* gas-phase ligand exchange between NiCl$_2$ and AlI$_3$ to form NiClI and AlClI$_2$: ωB97X-D3(BJ) length of the newly formed Ni–I bond in the first product 2.37 Å, first-product Mayer bond order for the newly created Ni–I bond 1.31, Hirshfeld charge q(Ni) in the first product 0.34 e